Calculated properties

Task: estimate the the study of adsorption in HSE06+D4 (starting from r²SCAN+rVV10's structures) result for the (110) surface of ZnIn2S4 (I-4).
Answer: ΔE_H* (HSE06+D4) 0.45 eV

Q: What does the study of adsorption in HSE06+D4 (starting from r²SCAN's structures) give for a (0001)-oriented surface of RuIrF6 (R-3, No. 148) (slab: large)?
A: The ΔE_H* (HSE06+D4) is -0.93 eV.

Q: What does the study of adsorption in HSE06+D4 (starting from r²SCAN's structures) give for a (0001)-oriented surface of lithium borocarbide (LiBC) (P6_3/mmc, No. 194) (slab: large)?
A: The ΔE_H* (HSE06+D4) is 0.35 eV.

Task: estimate the the study of adsorption in HSE06+D4 (starting from r²SCAN's structures) result for a (110)-oriented surface of half-Heusler MgCuBi.
Answer: ΔE_H* (HSE06+D4) -0.17 eV, energy of adsorption of CO from the D4-corrected HSE06 hybrid functional -0.81 eV and difference in adsorption energies (H minus CO) at the HSE06-D4 level 0.64 eV

Q: What does the study of adsorption in HSE06+D4 (starting from r²SCAN's structures) give for a (11-20)-oriented surface of LiCa3RuO6 (R-3c, No. 167)?
A: The ΔE_H* (HSE06+D4) is -1.24 eV.

Q: What does the study of adsorption in HSE06+D4 (starting from r²SCAN's structures) give for a (001)-oriented surface of Pd4Sb (C2/m, No. 12)?
A: The ΔE_H* (HSE06+D4) is -0.76 eV, the ΔE_S* (HSE06+D4) is -0.75 eV and the HSE06+D4 adsorption energy difference (H minus S) is 0.00 eV.

Task: estimate the the study of adsorption in HSE06+D4 (starting from r²SCAN's structures) result for a (0001)-oriented surface of Ni9Pt4SiTe25 (P3, No. 143).
Answer: ΔE_H* (HSE06+D4) -0.64 eV, ΔE_S* (HSE06+D4) -0.70 eV and HSE06+D4 adsorption energy difference (H minus S) 0.06 eV

Q: What does the study of adsorption in HSE06+D4 (starting from r²SCAN's structures) give for a (100)-oriented surface of MgMo9Zn7Al18Ge (P1, No. 1) (remark: on one of two sides that nearly tie)?
A: The ΔE_H* (HSE06+D4) is -0.78 eV and the HSE06+D4 adsorption energy difference (H minus N) is 1.05 eV.

Q: What does the study of adsorption in HSE06+D4 (starting from r²SCAN's structures) give for a (001)-oriented surface of CuAg5Zn4Ga2 (Pmm2, No. 25)?
A: The ΔE_H* (HSE06+D4) is 0.02 eV, the energy of adsorption of CO from the D4-corrected HSE06 hybrid functional is -0.69 eV and the difference in adsorption energies (H minus CO) at the HSE06-D4 level is 0.71 eV.

Task: estimate the the study of adsorption in HSE06+D4 (starting from r²SCAN's structures) result for a (001)-oriented surface of Ta3Mo2Bi2 (I4/mmm, No. 139).
Answer: ΔE_H* (HSE06+D4) 0.41 eV

Task: estimate the the study of adsorption in HSE06+D4 (starting from r²SCAN's structures) result for the (0001) surface of Ti28Au12Si2C21 (P-3).
Answer: ΔE_H* (HSE06+D4) -0.47 eV, ΔE_Cl* (HSE06+D4) -1.14 eV and HSE06+D4 adsorption energy difference (H minus Cl) 0.67 eV

Q: What does the study of adsorption in HSE06+D4 (starting from r²SCAN's structures) give for a (0001)-oriented surface of ScHf4Mo4Sn3B12 (P-3m1, No. 164)?
A: The ΔE_H* (HSE06+D4) is 0.48 eV and the difference in adsorption energies (H minus CO) at the HSE06-D4 level is 1.41 eV.

Q: What does the study of adsorption in HSE06+D4 (starting from r²SCAN+rVV10's structures) give for a (100)-oriented surface of AlRh2S4 (C2/m, No. 12)?
A: The ΔE_H* (HSE06+D4) is -0.99 eV, the ΔE_S* (HSE06+D4) is -0.96 eV and the HSE06+D4 adsorption energy difference (H minus S) is -0.03 eV.

Q: What does the study of adsorption in HSE06+D4 (starting from r²SCAN's structures) give for a (11-20)-oriented surface of NiCuAl3 (P-3m1, No. 164)?
A: The ΔE_H* (HSE06+D4) is -0.50 eV.

Q: What does the study of adsorption in HSE06+D4 (starting from r²SCAN's structures) give for a (001)-oriented surface of ZrCuHg (Pnma, No. 62)?
A: The ΔE_H* (HSE06+D4) is -0.69 eV, the energy of adsorption of OH from the D4-corrected HSE06 hybrid functional is -0.75 eV and the difference in adsorption energies (H minus OH) at the HSE06-D4 level is 0.06 eV.

Task: estimate the the study of adsorption in HSE06+D4 (starting from r²SCAN+rVV10's structures) result for the (100) surface of Ag2CdSiTe2Se2 (C2).
Answer: ΔE_H* (HSE06+D4) 0.98 eV

Task: estimate the the study of adsorption in HSE06+D4 (starting from r²SCAN's structures) result for a (01-12)-oriented surface of yttrium sesquioxide (Y2O3) (R-3c, No. 167).
Answer: ΔE_H* (HSE06+D4) 0.83 eV

Task: estimate the the study of adsorption in HSE06+D4 (starting from r²SCAN+rVV10's structures) result for the (010) surface of Ba3VSe5 (Pnma) (slab: large).
Answer: ΔE_H* (HSE06+D4) -0.32 eV

Q: What does the study of adsorption in HSE06+D4 (starting from r²SCAN+rVV10's structures) give for a (100)-oriented surface of defect chalcopyrite zinc indium selenide?
A: The ΔE_H* (HSE06+D4) is 0.27 eV.

Task: estimate the the study of adsorption in HSE06+D4 (starting from r²SCAN's structures) result for a (0001)-oriented surface of CoNi2Si6 (P-3m1, No. 164).
Answer: ΔE_H* (HSE06+D4) 0.00 eV, ΔE_S* (HSE06+D4) -0.91 eV and HSE06+D4 adsorption energy difference (H minus S) 0.91 eV

Q: What does the study of adsorption in HSE06+D4 (starting from r²SCAN's structures) give for a (100)-oriented surface of FeCoSi2 (P2_1, No. 4)?
A: The ΔE_H* (HSE06+D4) is -0.69 eV.

Task: estimate the the study of adsorption in HSE06+D4 (starting from r²SCAN's structures) result for a (100)-oriented surface of Zr15WN16 (Im-3m, No. 229).
Answer: ΔE_H* (HSE06+D4) -1.01 eV

Q: What does the study of adsorption in HSE06+D4 (starting from r²SCAN's structures) give for a (210)-oriented surface of MgGa2SiP4 (Pmn2_1, No. 31)?
A: The ΔE_H* (HSE06+D4) is 0.04 eV.

Q: What does the study of adsorption in HSE06+D4 (starting from r²SCAN's structures) give for the (100) surface of SrZrO3 (Pnma)?
A: The ΔE_H* (HSE06+D4) is 0.82 eV.